3C-SiC in F-43m, Sc on C's site, charge +3, Sc relaxed off the site, like an interstitial beside a vacancy; r2SCAN meta-GGA; displacement of Sc from the lattice site: 1.04 Å